Computed values

crystal; case; method; remark; result
pristine Cu(111); "reaction [C2H4S2]H* + HfCl4 → [C2H4S2]HfCl3* + HCl at a full inhibitor layer of 1,2-ethanedithiol (bound by ethanedithiol → C2H5S2* + ½ H2; 6.1 per nm²), supercell area 1.48 nm², p_gas = 10 Pa"; transition-state theory on rev-vdW-DF2//r2SCAN+rVV10; "not checked against measurements; an unconfirmed saddle; the separated products may be too high; with estimated vibrations"; "log10 of the site-normalized net reaction rate in s⁻¹ at 150 °C, with competing channels neglected -2.8; log10 of the site-normalized net reaction rate in s⁻¹ at 250 °C, with competing channels neglected -2.2; log10 of the site-normalized net reaction rate in s⁻¹ at 350 °C, with competing channels neglected -1.8"
clean (100) surface of TiN; "reaction [C4H9S]* + TiBr4 → Br* + [C4H9S]TiBr3 at a full inhibitor layer of butanethiol (bound by BuSH → C4H9S* + ½ H2; 5.6 per nm²), supercell area 1.78 nm², p_gas = 10 Pa"; transition-state theory on rev-vdW-DF2//r2SCAN+rVV10; "not checked against measurements; a higher saddle may lie on the way; from a constrained structure, not a true saddle; other bonds change too; the reference layer relaxed to a lower form; the top may be a constrained point on the way into the layer; with estimated vibrations"; "log10 of the site-normalized net reaction rate in s⁻¹ at 250 °C, with competing channels neglected -29.5; log10 of the site-normalized net reaction rate in s⁻¹ at 400 °C, with competing channels neglected -23.2; log10 of the site-normalized net reaction rate in s⁻¹ at 550 °C, with competing channels neglected -19.1"
amorphous HfO2 surface with 6.7 F atoms per nm²; "reaction [C6H6N]H* + Ru(EtCp)2 → [C6H6N]Ru(EtCp)* + EtCpH (Ru(EtCp)2 = bis(ethylcyclopentadienyl)ruthenium) at a full inhibitor layer of aniline (bound by aniline → aniline*; 3.3 per nm²), less one molecule per cell,, 1.19 nm² surface unit cell"; ωB97M-V//r2SCAN+rVV10; "not checked against measurements; one patch of a glass that a learned potential made; other bonds change too; the slab has a lower form"; "ΔE, separated reactants → adsorbed products 1.27 eV; overall reaction energy, separated reactants to separated products 2.16 eV"
pristine W(110); "reaction MoCl5 → MoCl5* (between the inhibitors) at a full inhibitor layer of 1-octanethiol (bound by OctSH → C8H17S* + ½ H2; 6.1 per nm²), less one molecule per cell,, supercell area 1.48 nm², p_gas = 10 Pa"; transition-state theory on r2SCAN+rVV10; "not checked against measurements; from a constrained structure, not a true saddle; the adsorbed precursor is ionized, so this holds only at about one per cell; the inhibitors move aside, over an unknown barrier; the top may be a constrained point on the way into the layer; with estimated vibrations"; "log10 of the site-normalized net reaction rate in s⁻¹ at 250 °C, with competing channels neglected 4.1; log10 of the site-normalized net reaction rate in s⁻¹ at 400 °C, with competing channels neglected 3.9; log10 of the site-normalized net reaction rate in s⁻¹ at 550 °C, with competing channels neglected 3.3"
pristine Mo(110); "reaction [C3H4F3S]* + MoO2Cl2 → Cl* + [C3H4F3S]MoO2Cl* at a full inhibitor layer of CF3C2H4SH (bound by CF3C2H4SH → C3H4SF3* + ½ H2; 5.9 per nm²), less one molecule per cell,, supercell area 1.54 nm², p_gas = 10 Pa"; transition-state theory on rev-vdW-DF2//r2SCAN+rVV10; "not checked against measurements; from a constrained structure, not a true saddle; the reference layer relaxed to a lower form; the separated products may be too high; the top may be a constrained point on the way into the layer; with estimated vibrations"; "log10 of the site-normalized net reaction rate in s⁻¹ at 250 °C, with competing channels neglected -10.8; log10 of the site-normalized net reaction rate in s⁻¹ at 400 °C, with competing channels neglected -8.5; log10 of the site-normalized net reaction rate in s⁻¹ at 550 °C, with competing channels neglected -7.0"
amorphous Si3N4 with 4.3 NH2 and 4.3 NH per nm², carrying the product of N-H* + MoO2(acac)2 → N-MoO2(acac)* + Hacac; reaction MoO2(acac)* + H2 → MoHO(OH)(acac)*, supercell area 2.33 nm², p_gas = 10 Pa; transition-state theory on HSE06-D3(BJ)//r2SCAN+rVV10; "not checked against measurements; its edge-sharing tetrahedra may be unusually reactive; one patch of a glass that a learned potential made; the precursor's own reaction is doubtful; the product can fall back, so it assumes a further step that takes 1 s; the reference surface relaxed to a lower form; the slab has a lower form; with estimated vibrations"; "log10 of the site-normalized net reaction rate in s⁻¹ at 150 °C, with competing channels neglected -17.4; log10 of the site-normalized net reaction rate in s⁻¹ at 250 °C, with competing channels neglected -16.2; log10 of the site-normalized net reaction rate in s⁻¹ at 350 °C, with competing channels neglected -15.4; log10 of the site-normalized net reaction rate in s⁻¹ at 450 °C, with competing channels neglected -14.9"
a-Al2O3 with an OH site density of 7.2 sites/nm²; "(cyclopentadienyl)indium adsorbed on a full inhibitor layer of aniline (bound by aniline + OH* → C6H6N* + H2O; 4.5 per nm²), less one molecule per cell,, 1.11 nm² surface unit cell"; transition-state theory on optB88-vdW//r2SCAN+rVV10; "not checked against measurements; one patch of a glass that a learned potential made; the slab has a lower form; with estimated vibrations"; "Arrhenius desorption activation energy of the intact molecule at 250 °C 0.44 eV; log10(k_des/s⁻¹) for molecular desorption at 150 °C 10.9; log10(k_des/s⁻¹) for molecular desorption at 250 °C 11.9; log10(k_des/s⁻¹) for molecular desorption at 350 °C 12.6"
a-SiO2 with an OH site density of 4.1 sites/nm²; "reaction C6H6O3P* + H* → C6H6 + HO3P* at a full inhibitor layer of phenylphosphonic acid (bound by PhPO3H2 + OH* → PC6H6O3* + H2O; 3.4 per nm²), 1.45 nm² surface unit cell"; transition-state theory on HSE06-D3(BJ)//r2SCAN+rVV10; "r2SCAN+rVV10 missed its lab check on layers' densities and losses; one patch of a glass that a learned potential made; other bonds change too; the slab has a lower form; with estimated vibrations"; 250 °C rate constant in the forward direction, as log10(k/s⁻¹) -19.8
pristine Ru(0001); "reaction RuO4 → RuO4* (between the inhibitors) at a full inhibitor layer of 1-octanethiol (bound by OctSH → C8H17S* + ½ H2; 5.7 per nm²), supercell area 1.57 nm², p_gas = 10 Pa"; transition-state theory on rev-vdW-DF2//r2SCAN+rVV10; "not checked against measurements; from a constrained structure, not a true saddle; the adsorbed precursor is ionized, so this holds only at about one per cell; the inhibitors move aside, over an unknown barrier; the top may be a constrained point on the way into the layer; with estimated vibrations"; "log10 of the site-normalized net reaction rate in s⁻¹ at 150 °C, with competing channels neglected -4.9; log10 of the site-normalized net reaction rate in s⁻¹ at 250 °C, with competing channels neglected -3.8; log10 of the site-normalized net reaction rate in s⁻¹ at 350 °C, with competing channels neglected -3.1"